Calculated properties

formula  case  theory  remark  E(OH beside 2 trapped e⁻) − E(hydride) at charge -1 [eV]
hydrogen interstitial (H_i) in a-In-Hf-Zn-O with In:Hf:Zn = 3:1:2  site average  DD-PBE0  a learned potential made the glass; not checked against measurements; some of its traps are shallow in r2SCAN, and may ionise in a larger cell  -0.33
interstitial hydrogen in amorphous indium silicon oxide (In:Si = 14:1)  site average  HISS  a learned potential made the glass; not checked against measurements; some of its traps are shallow in r2SCAN, and may ionise in a larger cell  -0.31